DFT results

[GGA-PBEsol] Na6CdCl8 (space group Fm-3m), neutral Na interstitial, 30-atom cell: computed largest eigenvalue gap in the neighborhood of the Fermi level = 3.108 eV, computed energy separation between the highest filled and lowest empty states = 0.000 eV
[GLLB-SC] Ga8Te2Se5S (space group Pm), neutral S interstitial, 32-atom cell: computed largest eigenvalue gap in the neighborhood of the Fermi level = 1.279 eV, computed energy separation between the highest filled and lowest empty states = 1.279 eV